Computed values

LDA on r2SCAN+rVV10 geometries run on free-standing (101) slab of tetragonal (P42/nmc) ZrO₂ with 6 cation layers, hkl for a 3.6 × 3.6 × 5.2 Å cell, adsorbate-free, 1 Zr → Zn substitution + 1 O vacancy per 45 Å² cell, Zn in cation layer 2 (surface = 1) (remark: not checked against measurements) finished: ΔE_sol for host + wurtzite ZnO → doped host + monoclinic ZrO₂ = 0.812 eV per Zn, dopant-induced shift in the vacuum-level step ΔE_vac (dopant side minus far side) = -0.80 eV